PtAl4Ga [P4/mmm]; DFT-HSE06; bulk modulus B: 102 GPa
CaCu2Ge2 [I4/mmm]; DFT-r2SCAN; phonon-limited basal-plane resistivity at 300 K: 12.15 μΩ-cm; phonon-limited resistivity along the c axis at 300 K: 7.260 μΩ-cm; dimensionless electron–phonon coupling λel-ph: 0.309; conduction-electron mean free path at 300 K: 12.82 nm